At the PBEsol level, N at the (202̄1)[12̄10] symmetric tilt grain boundary in hcp Ru (1.39 solute atoms per nm²) (remark: the same calculation in r2SCAN missed its lab check) shows a lowest segregation energy E_seg,min with respect to the most stable solute site in bulk Ru (negative if bound) of -1.32 eV.